Simulation summary

hydroxyl-covered monoclinic HfO2(001) with a bridging OH density of 7.6 × 10¹⁴ cm⁻², surface Hf atom (bonded to 6 O, and to Cl of the adsorbate; 1.1 Å below the adsorbate-free surface's top heavy atom) beside intact adsorbed BCl3, surface coverage 0.95 nm⁻² / r2SCAN ΔSCF on r2SCAN+rVV10 geometries (remark: its lab check passed, but had no case like this; less sure for a transition metal in a compound) / Hf 4f7/2 core-level shift with respect to the substrate line 0.44 eV / Hf 4f7/2 BE shift from the substrate line (initial-state part only) 0.32 eV / Hf 4f7/2 final-state shift vs. the substrate line 0.12 eV